Simulation summary

vdW-DF2 run on KGaGeO4 in C2 (remark: doubtful: it includes the strain energy of another functional's geometry) finished: energy relative to the I-4 order with 100% unlike pairs = 24.37 meV/atom